Calculations on GaVO$_{4}$ [No. 1] (in the GaNbO$_{4}$ lattice) with SOGGA yield a calculated band gap E$_{g}$ of 1.5 eV. With r²SCAN, we obtain for Sr$_{2}$Zn$_{2}$GeSn [No. 187] an enthalpy of formation of -0.6 eV atom⁻¹. With r²SCAN, we obtain for ZrTiPd$_{2}$Si$_{2}$ [No. 160] ((11$\bar{2}$0) biaxial strain, ε$_{∥}$ = +2.4%, ε$_{⊥}$ = 0) a calculated band gap E$_{g}$ of 0.7 eV. With r²SCAN, we obtain for Zn$_{2}$SnSe$_{4}$ [No. 121] (remark: without LO-TO splitting) a maximum zone-center phonon frequency (no LO-TO splitting) of 233 cm-1. With r²SCAN, we obtain for Ni2CuIn5 [Imm2] a lattice parameter a of 3.061 angstrom, a b lattice parameter of 4.233 angstrom, a length of lattice vector c of 24.34 angstrom, a crystal density of 7.950 g/cm³, an average nearest-neighbor distance of 2.707 angstrom and a minimum distance from In to its nearest neighbors of 2.613 angstrom. With vdW-DF-cx, we obtain for Lu2Ge2O7 [P43212] an effective mass of electrons of 0.40 m₀. With LDA, we obtain for MgCuSb$_{2}$ [No. 129] a density of states within about 0.2 eV of the Fermi energy of 0.434 states/eV per atom. Calculations on Cd2Zn4S3Se3 [P3m1] with GGA-PBEsol yield a bulk modulus K of 64 GPa. With PET-OMAD-S (machine-learned potential), we obtain for PtLi$_{8}$ [No. 139] a minimum optical phonon frequency ω$_{min}$ at the Γ point (imaginary modes negative) of 126.8 cm-1. With GGA-PBEsol, we obtain for Pt$_{3}$Sn [No. 225] a density of states within about 0.2 eV of the Fermi energy of 0.462 states/eV per atom and an average band velocity magnitude at E$_{F}$ of 7.646 10⁵ m/s. With optB88-vdW, we obtain for Be$_{3}$N$_{2}$ [No. 194] (under biaxial strain of +1.5% in the (0001) plane) a directional harmonic mean hole mass ⟨1/m$_{h}$*⟩⁻¹ of 0.809 m₀, a strain energy of 5.184 meV per atom and a mean in-plane stress σ$_{∥}$ (positive = tensile) of 8.020 GPa. With MVS, we obtain for SmNiRuGe$_{2}$ [No. 119] (at 1.5 GPa) a density of states within about 0.2 eV of the Fermi energy of 1.176 states/eV per atom, a spin polarisation near the Fermi level of 64.26 % and a largest single-site spin moment (m$_{max}$) of 5.342 μB. With GW (G₀W₀@r2SCAN), we obtain for CN [No. 58] a calculated direct band gap of 6.611 eV. With PET-OMat-S (machine-learned potential), we obtain for BaGd$_{2}$Te$_{3}$ [No. 12] an arithmetic mean of the Voigt and Reuss shear moduli of 21.04 GPa, a VRH Young's modulus of 54.31 GPa, a largest normal-mode wavenumber at the simulation cell's Brillouin-zone center of 135.1 cm-1, a Hill-averaged Poisson ratio of 0.291, an isotropic aggregate V$_{P}$ of 3.272 km s⁻¹ and a transverse acoustic velocity v$_{T}$ in polycrystalline form of 1.776 km s⁻¹. Calculations on CoCuO$_{4}$ [No. 65] (in the IrCuO$_{4}$ lattice) with r²SCAN yield a magnetic moment of 0.7 μ_B/atom. With LDA, we obtain for Pb$_{2}$Se$_{3}$ [No. 167] a density of states within about 0.2 eV of the Fermi energy of 0.901 states/eV per atom. With vdW-DF, we obtain for Li$_{3}$Cu$_{7}$ [No. 12] a density of states within about 0.2 eV of the Fermi energy of 0.307 states/eV per atom. With HSE06, we obtain for HfZr$_{5}$O$_{6}$ [No. 189] an arithmetic mean of the Voigt and Reuss shear moduli of 136.7 GPa, a VRH Young's modulus of 339.1 GPa, an elastic constant C$_{11}$ of 384.5 GPa, an elastic constant C$_{12}$ of 110.4 GPa, an elastic constant C$_{13}$ of 142.3 GPa and an elastic constant C$_{33}$ of 400.4 GPa. With PET-OMat-S (machine-learned potential), we obtain for TiTa$_{3}$Co$_{7}$Cu [No. 156] a minimum optical phonon frequency ω$_{min}$ at the Γ point (imaginary modes negative) of -34.72 cm-1. With AM05, we obtain for MoPtPdCu [No. 216] (in the CoPtPdCu lattice) a density of states within about 0.2 eV of the Fermi energy of 1.010 states/eV per atom and an average band velocity magnitude at E$_{F}$ of 2.506 10⁵ m/s. Calculations on W2TiMoS8 [P3m1] (-0.8% biaxial strain in the (0001) plane) with HSE06 yield a calculated band gap E$_{g}$ of 0.0 eV. With r²SCAN, we obtain for TiRu3Al5 [Imm2] (at 7.5 GPa) a lattice parameter a of 4.126 angstrom, a b lattice parameter of 12.02 angstrom, a length of lattice vector c of 5.774 angstrom, a crystal density of 5.636 g/cm³, an average nearest-neighbor distance of 2.472 angstrom and a minimum distance from Ti to its nearest neighbors of 2.449 angstrom. With optB88-vdW, we obtain for Sr$_{3}$Al$_{2}$SnGe [No. 44] (remark: doubtful: it includes the strain energy of another functional's geometry) an enthalpy of formation of -0.7 eV atom⁻¹. With MACE-MPA-0 (machine-learned potential), we obtain for SnGeO$_{3}$ [No. 63] (remark: without LO-TO splitting) a maximum zone-center phonon frequency (no LO-TO splitting) of 595 cm-1. With HSEsol, we obtain for Ni5PbGe [P4/mmm] a calculated band gap E$_{g}$ of 0.0 eV. With r²SCAN, we obtain for ZnSiO$_{3}$ [No. 72] (uniaxially strained by +2% along [001], zero transverse strain) a minimum optical phonon frequency ω$_{min}$ at the Γ point (imaginary modes negative) of 33.84 cm-1, a mean high-frequency relative permittivity of 2.585 and an orientationally averaged refractive index in the long-wavelength limit of 1.608. Experimentally, unstrained ZnSiO3 (amorphous) has a refractive index of 1.65 (at 589 nm). Calculations on Ca$_{5}$P$_{8}$ [No. 12] (under biaxial strain of -1% in the (001) plane) with HSE06 yield a calculated direct band gap of 1.901 eV, a directional harmonic mean hole mass ⟨1/m$_{h}$*⟩⁻¹ of 0.602 m₀, a strain energy of 1.912 meV per atom and a mean in-plane stress σ$_{∥}$ (positive = tensile) of -1.286 GPa. With HSE06, we obtain for Hf$_{3}$Zr$_{3}$PdSb$_{2}$ [No. 189] (remark: doubtful: it includes the strain energy of another functional's geometry) an enthalpy of formation of -0.7 eV atom⁻¹. With HSE12s, we obtain for CoIrAg$_{14}$ [No. 65] a magnetic moment of 0.1 μ_B/atom. Calculations on SnZn$_{3}$S$_{2}$Se$_{2}$ [No. 35] with PBEsol+D3(BJ) (remark: doubtful: it relaxed to a cell whose proportions differ from the given one's by over 8%) yield a directional harmonic mean hole mass ⟨1/m$_{h}$*⟩⁻¹ of 0.663 m₀, an arithmetic mean of the Voigt and Reuss shear moduli of 18.50 GPa, a VRH Young's modulus of 49.95 GPa, a Hill-averaged Poisson ratio of 0.350 and an isotropic aggregate V$_{P}$ of 3.937 km s⁻¹. Calculations on Ti7Ni6 [R-3m] (+1.5% biaxial strain in the (0001) plane) with r²SCAN yield a lattice parameter a of 4.909 angstrom, a length of lattice vector c of 25.55 angstrom, a crystal density of 6.420 g/cm³, an average nearest-neighbor distance of 2.513 angstrom, a minimum distance from Ni to its nearest neighbors of 2.409 angstrom and a longest Ni bond length in the first coordination shell of 2.973 angstrom. Calculations on Ruddlesden-Popper Sr2TiO4 [I4/mmm] with SCAN (remark: doubtful) yield an effective mass of electrons of 0.65 m₀.